With r2SCAN+rVV10, we obtain for Bi8S9 (R-3m, no. 166) (remark: metallic, and in good metals electrons carry most of the heat) a bulk over shear modulus of 1.89, a longitudinal sound speed of 2.90 km/s, a transverse sound speed of 1.61 km/s, a mean sound speed of 1.80 km/s, a Debye temperature of 178 K and a minimum lattice thermal conductivity of 0.38 W/(m K).